Calculated properties

Compound & Space group & Case & Functional & Remark & Result \\
\hline
Au$_{12}$Cu$_3$Zn & P4/mmm, No. 123 & - & r²SCAN & - & a-axis lattice constant 4.009 Å; unit-cell edge length c 16.19 Å \\
CuIrS2 & P2/m & - & PBEsol & - & density of electronic states g(E) within roughly 0.2 eV on either side of the Fermi level 0.129 states/eV per atom \\
CuInPd$_2$ & I4/mmm, No. 139 & - & HSE06 & doubtful: it includes the strain energy of another functional's geometry & heat of formation -0.59 eV per atom \\
CuIn$_4$Ni & - & film, in (101) orientation,, ~7 Å thick ({111} of the parent cubic lattice), outermost In replaced by Sn & rev-vdW-DF2 & - & electron work function 4.42 eV \\
Hf$_2$Ni$_9$Pd & P4/mmm, No. 123 & neutral nickel vacancy (V$_{Ni}$) (site 4 of 4), 48-atom supercell & r²SCAN & - & density of electronic states g(E) within roughly 0.4 eV on either side of the Fermi level 0.767 states/eV per atom; spin polarisation near the Fermi level -45.89 %; M$_{tot}$ per cell 8.793 μ_B; highest spin moment of any atom 0.807 μ_B \\
teepleite (BClH$_4$Na$_2$O$_4$) & - & bromine on the chlorine site (Br$_{Cl}$), sublattice concentration 1/4 & r²SCAN & - & substitutional energy 0.53 eV \\
YRhAu2 & I4/mmm & (100) surface, 8.0 Å film & r²SCAN & - & electron work function 3.93 eV \\
ordered HfSSe$_{0.5}$Te$_{0.5}$ & Pm, No. 6 & niobium on the hafnium site (Nb$_{Hf}$) (next to 2 S, 2 Se and 2 Te), sublattice concentration 1/8 & SevenNet-l3i5+D3(BJ) (machine-learned potential) & - & substitutional energy 1.76 eV \\
K2PdNiH6 & P-3m1 & Al substituting for Ni, 1 in 6 & r²SCAN & - & density of electronic states g(E) within roughly 0.4 eV on either side of the Fermi level 0.118 states/eV per atom; spin polarisation near the Fermi level -13.60 % \\
CoPd3 & I4/mmm & (100) surface, 5.7 Å film & HSE06 & doubtful: it includes the strain energy of another functional's geometry & surface energy 1.37 J/m² \\
Al$_6$CoCu$_3$Ni$_2$ & Cmmm, No. 65 & platinum on the nickel site (Pt$_{Ni}$), sublattice concentration 1/4 & HSE12s & - & density of electronic states g(E) within roughly 0.4 eV on either side of the Fermi level 0.185 states/eV per atom; spin polarisation near the Fermi level -17.31 % \\
Au$_2$Si$_3$Y$_2$ & P2$_1$/m, No. 11 & neutral silicon vacancy (V$_{Si}$) (6-fold site), 28-atom supercell & PBEsol & - & density of electronic states g(E) within roughly 0.4 eV on either side of the Fermi level 0.312 states/eV per atom \\
La$_4$LuO$_9$Sc & Cm, No. 8 & fluorine on the oxygen site (F$_{O}$) (site 7 of 9), sublattice concentration 1/18 & PBEsol & - & a-axis lattice constant 18.98 Å; length of lattice vector b 3.933 Å; unit-cell edge length c 6.432 Å; mean distance between the dopant and its 3 nearest neighbours 2.239 Å; volumetric strain based on volume per atom 1.536 % \\
BiHf$_6$Pt & Pm$\bar{3}$, No. 200 & - & HSE12 & - & density of electronic states g(E) within roughly 0.4 eV on either side of the Fermi level 0.502 states/eV per atom \\
ordered CdS$_{0.4}$Te$_{0.6}$ & Imm2, No. 44 & - & r²SCAN+SOC & - & calculated band gap 0.68 eV \\
Al$_3$As$_7$Ga$_4$ & Imm2, No. 44 & neutral aluminum self-interstitial (Al$_{i}$), 28-atom supercell & r²SCAN0 & doubtful: the moment doesn't fit the electron count, so bands are partly filled on this k-mesh & calculated energy gap between occupied and unoccupied states 0.000 eV; M$_{tot}$ per cell 1.5 μ_B; highest spin moment of any atom 0.299 μ_B \\